Computed values

With HSE06 hybrid DFT, we obtain for ScZrRuPt [F-43m, cubic] a wavenumber of the lowest-lying optical phonon at the Brillouin zone centre (negative if imaginary) of 107.3 1/cm.
With WC, we obtain for CaInGe [P3m1] an electronic DOS in a window of about ±0.2 eV centered on the Fermi energy of 0.376 states/eV per atom and a mean carrier speed at the Fermi energy of 6.117 10⁵ m/s.
With rMS-RPBEl, we obtain for SrLaGa4 [I-4m2, tetragonal] an electronic DOS in a window of about ±0.2 eV centered on the Fermi energy of 0.736 states/eV per atom.
Calculations on orthorhombic silicon disulfide with AFQMC yield a cohesive energy E_c of 4.362 eV atom⁻¹. Experimentally, it has a cohesive energy of 4.21 eV per atom (heats of formation).
Calculations on Y6NbSe12 [R-3, rhombohedral] with DFT (PBEsol) yield a wavenumber of the lowest-lying optical phonon at the Brillouin zone centre (negative if imaginary) of -58.56 1/cm.
With r²SCAN+SOC, we obtain for Zr2Co [I4/mmm, tetragonal] (fixed Ti2Co cell) an electronic DOS in a window of about ±0.2 eV centered on the Fermi energy of 0.831 states/eV per atom.
With SevenNet-l3i5 (machine-learned potential), we obtain for Mg2CoPtCu4 [I4/mmm, tetragonal] (remark: not the ground state) a wavenumber of the lowest-lying optical phonon at the Brillouin zone centre (negative if imaginary) of 40.87 1/cm.
With PET-OMAD-S (machine-learned potential), we obtain for LaLuPS [R3m, rhombohedral] an E_form of -1.75 eV atom⁻¹.